First-principles data

Ag8SF6 in R-3 / SCAN (remark: doubtful: it includes the strain energy of another functional's geometry) / formation energy: -0.95 eV/atom